First-principles data

crystal & functional & remark & result \\
\hline
fluorite-type HgF2(111) on top of hexagonal WSe2(0001) & r2SCAN+rVV10 & - & work of separation per unit area 0.410 J/m²; shortest interfacial contact distance 2.96 Å; interface dipole Δ 1.43 eV \\
Fm-3m BaSe(100) on Pn-3m SiC2N4(100) & r2SCAN+rVV10 & - & work of separation per unit area 0.986 J/m²; shortest interfacial contact distance 2.31 Å; interface dipole Δ -3.01 eV \\
cubic NbC(100) on top of hexagonal Tm(0001) & r2SCAN+rVV10 & - & work of separation per unit area 3.08 J/m²; shortest interfacial contact distance 2.38 Å; work function of NbC minus that of Tm 0.238 eV \\
cubic Si(100) on top of monoclinic AlNbO4(20-1) & r2SCAN+rVV10 & - & work of separation per unit area 1.19 J/m²; shortest interfacial contact distance 1.74 Å; interface dipole Δ 1.04 eV \\
rutile IrO2(110) on top of hexagonal NbN(10-10) & r2SCAN+rVV10 & - & work of separation per unit area 1.75 J/m²; shortest interfacial contact distance 2.09 Å; work function of IrO2 minus that of NbN 0.546 eV \\
fcc Rh(111) on top of tetragonal MnGa(101) & r2SCAN+rVV10 & - & work of separation per unit area 4.60 J/m²; shortest interfacial contact distance 2.56 Å; work function of Rh minus that of MnGa 0.594 eV \\
Fm-3m Rh(100) on Fm-3m ScS(100) & r2SCAN+rVV10 & - & work of separation per unit area 3.06 J/m²; shortest interfacial contact distance 2.34 Å; work function of Rh minus that of ScS 2.43 eV \\
cubic TiIr3(110) on top of cubic CdF2(110), lattice match 2 & r2SCAN+rVV10 & this method failed a lab check: work of separation & work of separation per unit area 1.80 J/m² \\
Fm-3m NaCl(110) on Immm CsS(011) & r2SCAN+rVV10 & - & work of separation per unit area 0.390 J/m²; shortest interfacial contact distance 2.90 Å; interface dipole Δ 1.45 eV \\
hexagonal WSe2(0001) on top of hexagonal perovskite Ba5Nb4O15(0001) & r2SCAN+rVV10 & - & work of separation per unit area 0.384 J/m²; shortest interfacial contact distance 3.42 Å; interface dipole Δ 0.421 eV \\
orthorhombic YAlO3(110) on top of monoclinic La2Si2O7(001) & r2SCAN+rVV10 & - & work of separation per unit area 2.02 J/m²; shortest interfacial contact distance 1.94 Å; interface dipole Δ 0.446 eV \\
trigonal La2O3(0001) on top of trigonal CaZn2P2(0001) & r2SCAN+rVV10 & - & work of separation per unit area 1.57 J/m²; shortest interfacial contact distance 2.04 Å; interface dipole Δ -1.75 eV \\